[r2SCAN with HSE06 band edges] NiSi2/AlSb(001) stack (remark: this method failed a lab check: a barrier's change between two contacts on one III–V crystal; this method failed a lab check: a barrier's change between two nitrides or other such compounds on Si or Ge): n-type Schottky barrier height = 0.85 eV, p-type Schottky barrier height = 0.72 eV
[r2SCAN+rVV10 with HSE06 band edges] rutile-type MgF2(110) covered by Nb(110): n-type Schottky barrier height = 2.50 eV